Calculated properties

Task: estimate the r²SCAN on r²SCAN+rVV10 geometries result for a surface W atom (bonded to H and 10 W, and to Si of the adsorbate; 0.1 Å above the adsorbate-free surface's top heavy atom) beside reacted SiH(NMe2)3 (split into C6H18N3Si (on W) and H (on W)) on bare (110)-oriented tungsten surface (θ = 0.88 nm⁻²) (remark: other products may be lower).
Answer: W Bader charge (ground state) 0.17 e and W Bader charge (core-hole state, incl. hole charge) -0.47 e

Task: estimate the r2SCAN result for a W atom (bonded to 1 O at 2.16 Å and 10 W at 2.73 to 3.28 Å; bonded to the added O; 3.1 Å into the electrode from the electrode's outer plane that the polarization points towards) at interstitial O (3.0 Å into the electrode from the electrode's outer plane that the polarization points towards) in a stack of o-phase Hf0.5Zr0.5O2 with W(001) top and bottom electrodes and 6.0 added O per nm² (remark: one small model of the interface; the stack has a lower, rebuilt form).
Answer: W Bader charge (ground state) 0.19 e

Q: What does r2SCAN give for a W atom (bonded to 2 O at 2.18 to 2.22 Å and 10 W at 2.65 to 3.32 Å; in the electrode's outer plane) in a stack of W(110)/a-HfO2/W(110) (remark: one small model of the interface; the stack has a lower, rebuilt form)?
A: The W Bader charge (ground state) is 0.48 e.

Task: estimate the r²SCAN on r²SCAN+rVV10 geometries result for a surface W atom (bonded to 6 C; 2.8 Å below the surface's top heavy atom; one of 12 alike) of bare WC(0001), ending in W.
Answer: W Bader charge (ground state) 1.42 e and W Bader charge (core-hole state, incl. hole charge) 0.90 e

Q: What does r²SCAN on r²SCAN+rVV10 geometries give for a W atom (in F5H5HfN3W; bonded to N and 5 F) of the adsorbed product of the step Hf-N-H* + WF6 → Hf-N-WF5* + HF (earlier: HfCl4 binds at N-H and loses Cl as HCl, then NH3 replaces the grafted group's Cl with NH2, releasing HCl (three times)) on NH2/NH-terminated β-Si3N4(0001) with 6.0 NH2 nm⁻² and 6.0 NH nm⁻² (θ = 0.67 nm⁻²) (remark: the product may have lower forms; less sure, as electrons probably drifted into a level that the hole pulls down)?
A: The W Bader charge (core-hole state, incl. hole charge) is 2.87 e and the gain in QTAIM electron population of the adsorbate due to the core hole (exaggerates the charge transfer) is 0.21.